formula  case  functional  remark  log10 of the uptake rate on W(110) over that on SiO2 (150 °C)  log10 of the uptake rate on W(110) over that on SiO2 (250 °C)  log10 of the uptake rate on W(110) over that on SiO2 (350 °C)
clean W(110) vs. amorphous SiO<sub>2</sub> with 4.1 OH/nm²  initial uptake of (cyclopentadienyl)tris(dimethylamido)hafnium after the inhibitor N,N-dimethylaniline (100 Pa; a full layer wherever it stays), precursor at 10 Pa  transition-state theory on optB88-vdW//r2SCAN+rVV10 (no better than guessing on published processes)  r2SCAN+rVV10 missed its lab check on sticking probabilities; first steps on ideal surfaces, not a film's selectivity; one patch of a glass that a learned potential made; the slab has a lower form; this approach missed its lab check on selectivity; uptake on W(110) is rough  -17.5  -16.3  -15.4